{"formula": "RhAl", "sg": "No. 221", "case": "Zr dopant on an Al site", "xc": "DFT (r2SCAN)", "Bader charge of Zr [e]": 1.68, "magnetic moment of Zr [μB]": 0, "relaxation volume [Å³]": 10.0, "shortest Zr-Rh distance [Å]": 2.65, "shortest Zr-Al distance [Å]": 3.02}